DFT results

DFT-PBEsol gives vanadium substituting for Ti in tetragonal STO (on 1 of 8 sublattice sites) a lattice constant a of 5.485 Å, a cell length c of 7.795 Å, an average distance from the dopant site to its 6 nearest neighbors of 1.908 Å and a relative change in mean atomic volume of -0.658 %. DFT-PBEsol gives Fe$_{\mathrm{Si}}$ in zinc metasilicate (ZnSiO$_{3}$) in R32 (on 1 of 8 sublattice sites) a lattice constant a of 4.933 Å, a cell length c of 12.86 Å, an average distance from the dopant site to its 6 nearest neighbors of 1.947 Å and a relative change in mean atomic volume of 1.382 %. DFT-PBE predicts that ordered Cd$_{0.5}$Hg$_{0.5}$S in Pmm2 has a lattice constant a of 4.224 Å, a b lattice parameter of 4.224 Å and a cell length c of 17.86 Å. DFT-r2SCAN gives S$_{\mathrm{Br}}$ in rock-salt rubidium bromide (12.5% S doping) a lattice constant a of 6.913 Å, an average distance from the dopant site to its 6 nearest neighbors of 3.441 Å and a relative change in mean atomic volume of -0.605 %. DFT-PBEsol gives Y substituting for Sr in SrNb3O6 in R3m (1 in 7) a lattice constant a of 11.97 Å, a cell length c of 2.837 Å, an average distance from the dopant site to its 8 nearest neighbors of 2.573 Å and a relative change in mean atomic volume of -0.182 %. rVV10 gives ordered Sn$_{0.5}$Ge$_{0.5}$Bi$_{2}$Te$_{4}$ in C2/m a lattice constant a of 28.15 Å, a b lattice parameter of 4.472 Å, a cell length c of 7.761 Å, a D$_{calc}$ of 6.993 g cm⁻³, a mean distance to the closest neighbouring atom of 3.110 Å and a conventional unit-cell parameter β of 95.38 deg. DFT-PBEsol predicts that a (100) film of TiNbO4 (about 13 Å thick ({110} on the underlying tetragonal axes)) has a lattice constant a of 2.952 Å, a b lattice parameter of 6.759 Å, a mean distance to the closest neighbouring atom of 1.906 Å and a vertical height h between the lowest and highest atoms of 12.78 Å. PBE+D3(BJ) gives MgGeBr$_{6}$ in R3 a lattice constant a of 6.512 Å, a cell length c of 18.51 Å, a D$_{calc}$ of 4.224 g cm⁻³, a mean distance to the closest neighbouring atom of 2.533 Å and an average interlayer spacing of 6.169 Å. DFT-PBEsol predicts that Pd substituting for Cu in theta-Al2Cu in I4/mcm (1 in 8) has a lattice constant a of 6.017 Å, a cell length c of 4.859 Å, an average distance from the dopant site to its 10 nearest neighbors of 2.569 Å and a relative change in mean atomic volume of 1.252 %. DFT-PBEsol gives Mg$_{\mathrm{Ag}}$ (site 3 of 3) in Ag$_{3}$Cu$_{3}$Sn$_{2}$ in Pm (on 1 of 12 sublattice sites) a lattice constant a of 4.898 Å, a b lattice parameter of 4.433 Å, a cell length c of 5.963 Å, an average distance from the dopant site to its 12 nearest neighbors of 2.891 Å and a relative change in mean atomic volume of 0.453 %. DFT-PBEsol predicts that GaBP$_{2}$ in Pmc2$_{1}$ has a lattice constant a of 3.453 Å, a b lattice parameter of 6.156 Å, a cell length c of 5.798 Å, a D$_{calc}$ of 3.839 g cm⁻³, a mean distance to the closest neighbouring atom of 2.070 Å and an average bond length from B to its 4 closest atoms of 2.014 Å. As measured, Te (P3221) has a = 4.46, c = 5.93 Å (A8). DFT-r2SCAN gives t-tellurium a lattice constant a of 4.620 Å and a cell length c of 5.906 Å. DFT-PBE predicts that P substituting for C (site 1 of 2) in Si4C3Ge in I-42m (1 in 12) has a lattice constant a of 4.781 Å, a cell length c of 9.271 Å, an average distance from the dopant site to its 4 nearest neighbors of 2.260 Å and a relative change in mean atomic volume of 3.087 %. DFT-r2SCAN gives Nb substituting for Ti (next to 6 C) in Zr2Ti2C3N in R3m (12.5% Nb) a lattice constant a of 3.201 Å, a cell length c of 31.15 Å, an average distance from the dopant site to its 6 nearest neighbors of 2.240 Å and a relative change in mean atomic volume of 0.522 %. rVV10 predicts that Al2B12CN13 in P1 (far pair) has a lattice constant a of 8.500 Å, a b lattice parameter of 8.593 Å, a cell length c of 8.602 Å and a d$_{min}$(C–C) of 3.862 Å. DFT-PBE predicts that Co$_{\mathrm{Ru}}$ in RuAsP in Pmn2$_{1}$ (on 1 of 8 sublattice sites) has a lattice constant a of 2.953 Å, a b lattice parameter of 5.293 Å, a cell length c of 6.046 Å, an average distance from the dopant site to its 6 nearest neighbors of 2.371 Å and a relative change in mean atomic volume of -1.004 %.